Computed values

AlB4N5 (Imm2, No. 44)
functional: r²SCAN
enthalpy of formation: -1.22 eV per atom

MgHfCu4 (F-43m, No. 216)
functional: HSE
enthalpy of formation: -0.10 eV per atom

Mg2Be4S3Se3 (P3m1)
functional: GGA-PBEsol
enthalpy of formation: -1.00 eV per atom

MgLaCuAu (R3m, No. 160)
functional: r²SCAN
enthalpy of formation: -0.48 eV per atom

SrMgAl3 (I-4m2, No. 119)
functional: HSE
enthalpy of formation: -0.22 eV per atom

MgAg2TiS4 (I-4, No. 82)
functional: OFR2
enthalpy of formation: -0.93 eV per atom

VPtGa (F-43m)
functional: GGA-PBEsol
enthalpy of formation: -0.43 eV per atom

CdSiPAs (I2_12_12_1, No. 24)
functional: optB88-vdW
remark: doubtful: it includes the strain energy of another functional's geometry
enthalpy of formation: -0.14 eV per atom

In2B5P3As4 (R3m)
functional: GGA-PBEsol
enthalpy of formation: 0.02 eV per atom

BeHg2Te3 (Cmc2_1, No. 36)
functional: HSE
enthalpy of formation: -0.33 eV per atom

SrCaSc2P2O2 (Pm)
functional: rVV10
enthalpy of formation: -2.21 eV per atom

CaZrGe2O7 (C2, No. 5)
functional: r²SCAN
enthalpy of formation: -2.68 eV per atom